Simulation summary

rock-salt YAs (Fm-3m) was studied in DFT-PBE, where its density equals 5.514 g/cm³, its mean distance to the nearest neighbour equals 2.911 Å, its lattice constant a equals 5.822 Å and its mean distance from the As site to its 6 nearest neighbours equals 2.911 Å. Experimentally, YAs (Fm-3m) has a density of 5.59 g/cm³ (cubic) and a = 5.786 Å (NaCl type).
Within DFT-PBEsol, Ga6AlP4As3 (R3m) is found to have a density of 4.438 g/cm³, a mean distance to the nearest neighbour of 2.380 Å, a lattice constant a of 3.915 Å, a lattice constant c of 67.14 Å and a mean distance from the Ga site to its 4 nearest neighbours of 2.401 Å.
TeMoO6 (#99) was studied in DFT-PBE (remark: doubtful), where its density equals 4.727 g/cm³, its lattice constant a equals 5.370 Å, its lattice constant c equals 3.893 Å and its mean distance from the Te site to its 5 nearest neighbours equals 1.920 Å.
Within DFT-PBEsol, TaV2C2Si (#156) is found to have a density of 8.312 g/cm³, a mean distance to the nearest neighbour of 2.148 Å, a lattice constant a of 2.998 Å, a lattice constant c of 17.19 Å and a mean distance from the V site to its first shell of neighbours of 2.054 Å.